| formula | space group | case | method | remark | result |
|---|---|---|---|---|---|
| HfTa2Si6 | C222 | - | PET-OMAD-S (machine-learned potential) | without LO-TO splitting | top zone-centre optical mode 385 1/cm |
| Sn2In2Pd | I4mm | - | optB88-vdW | doubtful: it includes the strain energy of another functional's geometry | E_form -0.1 eV per atom |
| Al4AgNiCo2 | Pmmm | uniaxial [100] strain of -1.5% | GGA-PBE | - | N(E) within ~0.2 eV of EF 0.394 states/eV per atom; spin polarization near EF 9.17 %; highest spin moment of any atom 0.547 μB |
| Ni2PdPtSi4 | Pm | - | PW91 | - | N(E) within ~0.2 eV of EF 0.257 states/eV per atom |